DFT results

Pt₂Sn (I4/mmm, #139), 119Sn Mössbauer resonance / DFT-r2SCAN / isomer shift against CaSnO3 or SnO2 (Sn): 1.41 mm/s / quadrupole splitting (Sn): 0.76 mm/s / field gradient Vzz (Sn): -9.18 ×10²¹ V/m² / field gradient's asymmetry (Sn): 0.00
Pr₂Zn₅Sn (Cmcm, #63), 119Sn Mössbauer resonance / DFT-r2SCAN / isomer shift against CaSnO3 or SnO2 (Sn): 1.77 mm/s / quadrupole splitting (Sn): 0.50 mm/s / field gradient Vzz (Sn): -5.96 ×10²¹ V/m² / field gradient's asymmetry (Sn): 0.35
Rb₂SnGe₃O₉ (P6₃/m, #176), 119Sn Mössbauer resonance / DFT-r2SCAN / isomer shift against CaSnO3 or SnO2 (Sn): -0.12 mm/s / quadrupole splitting (Sn): 0.17 mm/s / field gradient Vzz (Sn): -1.99 ×10²¹ V/m² / field gradient's asymmetry (Sn): 0.00
Mn5SnO12 (C2/m), 119Sn Mössbauer spectrum / r2SCAN+rVV10 / isomer shift against CaSnO3 or SnO2 (Sn): 0.29 mm/s / quadrupole splitting (Sn): -0.95 mm/s / field gradient Vzz (Sn): 11.4 ×10²¹ V/m² / field gradient's asymmetry (Sn): 0.00
Sn(BF₄)₂ (C2/m, #12), 119Sn Mössbauer resonance / r2SCAN+rVV10 / isomer shift against CaSnO3 or SnO2 (Sn): 4.81 mm/s / quadrupole splitting (Sn): 0.47 mm/s / field gradient Vzz (Sn): -5.57 ×10²¹ V/m² / field gradient's asymmetry (Sn): 0.38
La₆SnO₁₂ (P1̄, #2), 119Sn Mössbauer resonance / DFT-r2SCAN / isomer shift against CaSnO3 or SnO2 (Sn): 0.20 mm/s / quadrupole splitting (Sn): -0.73 mm/s / field gradient Vzz (Sn): 8.75 ×10²¹ V/m² / field gradient's asymmetry (Sn): 0.14
In₃Sn₂GeTe₆ (C2/m, #12), 119Sn Mössbauer resonance / r2SCAN+rVV10 / isomer shift against CaSnO3 or SnO2 (Sn): 3.30 mm/s / quadrupole splitting (Sn): 0.05 mm/s
ErSnGe (Cmcm), 119Sn Mössbauer spectrum / DFT-r2SCAN / isomer shift against CaSnO3 or SnO2 (Sn): 2.07 mm/s / quadrupole splitting (Sn): 1.39 mm/s / field gradient Vzz (Sn): -16.7 ×10²¹ V/m² / field gradient's asymmetry (Sn): 0.13
Ti₈WSn₂ (Immm, #71), 119Sn Mössbauer resonance / DFT-r2SCAN / isomer shift against CaSnO3 or SnO2 (Sn): 1.51 mm/s / quadrupole splitting (Sn): -0.43 mm/s / field gradient Vzz (Sn): 4.60 ×10²¹ V/m² / field gradient's asymmetry (Sn): 0.90
Ag₄Au₃Sn₂ (C2/m, #12), 119Sn Mössbauer resonance / DFT-r2SCAN / isomer shift against CaSnO3 or SnO2 (Sn): 2.19 mm/s / quadrupole splitting (Sn): -0.08 mm/s / field gradient Vzz (Sn): 0.96 ×10²¹ V/m² / field gradient's asymmetry (Sn): 0.33
CaPdZnSn₂ (I4̄m2, #119), 119Sn Mössbauer resonance / DFT-r2SCAN / isomer shift against CaSnO3 or SnO2 (Sn): 1.80 mm/s / quadrupole splitting (Sn): -0.57 mm/s / field gradient Vzz (Sn): 6.87 ×10²¹ V/m² / field gradient's asymmetry (Sn): 0.06
Ti₂Zn₂Sn (Cmmm, #65), 119Sn Mössbauer resonance / DFT-r2SCAN / isomer shift against CaSnO3 or SnO2 (Sn): 1.59 mm/s / quadrupole splitting (Sn): -1.20 mm/s / field gradient Vzz (Sn): 12.8 ×10²¹ V/m² / field gradient's asymmetry (Sn): 0.91
MgSnO₃ (Pnma, #62), 119Sn Mössbauer resonance / DFT-r2SCAN / isomer shift against CaSnO3 or SnO2 (Sn): 0.08 mm/s / quadrupole splitting (Sn): -0.56 mm/s / field gradient Vzz (Sn): 6.75 ×10²¹ V/m² / field gradient's asymmetry (Sn): 0.23
MgSnVF₆ (P3̄1c, #163), 119Sn Mössbauer resonance / DFT-r2SCAN / isomer shift against CaSnO3 or SnO2 (Sn): 4.63 mm/s / quadrupole splitting (Sn): 0.14 mm/s / field gradient Vzz (Sn): -1.72 ×10²¹ V/m² / field gradient's asymmetry (Sn): 0.00
AuCu3-type ThSn3 (Pm-3m), 119Sn Mössbauer spectrum / DFT-r2SCAN / isomer shift against CaSnO3 or SnO2 (Sn): 2.36 mm/s / quadrupole splitting (Sn): -1.72 mm/s / field gradient Vzz (Sn): 20.8 ×10²¹ V/m² / field gradient's asymmetry (Sn): 0.00
Sn(CH3)2(SCN)2 (Pmmn), 119Sn Mössbauer spectrum / r2SCAN+rVV10 / isomer shift against CaSnO3 or SnO2 (Sn): 1.40 mm/s / quadrupole splitting (Sn): 4.18 mm/s / field gradient Vzz (Sn): -49.4 ×10²¹ V/m² / field gradient's asymmetry (Sn): 0.36